Computed values

Formula & Symmetry & Theory & ρ [g/cm^3] & ⟨d$_{NN}$⟩ [Å] & a-axis length [Å] & Unit-cell edge length c [Å] & Average distance from the Pt site to its 13 nearest neighbors [Å] \\
\hline
PdPt3GeSi3 & R3m & r2SCAN & 11.63 & 2.495 & 6.903 & 8.807 & 2.947 \\